Simulation summary

Crystal	Symmetry	System	Theory	Remark	γ<sub>surf</sub> [J/m2]	measured
alpha-NaS	P-62m	(10-10) surface, 4.4 Å film	PET-OMAD-S (machine-learned potential)	-	0.4	-
rhombohedral Pb<sub>2</sub>SSe	R-3m	(11-20) slab, 4.3-Å-thick slab	DFT (LDA)	doubtful: it includes the strain energy of another functional's geometry	0.4	-
indium antimonide-I	-	(110) slab, 13.8-Å-thick slab	PET-MAD-S 1.6+D3(BJ) (machine-learned potential)	-	0.6	-
monoclinic Ba<sub>2</sub>CaB<sub>2</sub>O<sub>6</sub>	C2/m	(100) slab, 8.4-Å-thick slab	SevenNet-l3i5 (machine-learned potential)	-	0.7	-
orthorhombic bismuth selenide	Pnma	(100) slab, 11.6-Å-thick slab	PET-OMat-S (machine-learned potential)	-	0.0	-
tetragonal tantalum dioxide	I4<sub>1</sub>/amd	(110) slab, 4.3-Å-thick slab	DFT-r2SCAN	-	2.3	-
cubic silver	Fm-3m	(111) slab, 4.8-Å-thick slab	PET-OMAD-S (machine-learned potential)	-	1.0	Ag (Fm-3m): mean surface energy 1.14 J/m²
monoclinic Na<sub>2</sub>PS<sub>3</sub>	C2/m	(110) slab, 16.7-Å-thick slab	DFT (LDA)	doubtful: it includes the strain energy of another functional's geometry	0.3	-